We ran r2SCAN on tetragonal AgCd2BS4 (I-42m, #121) and found that its modulus of rigidity (G) is 23 GPa and its E is 61 GPa.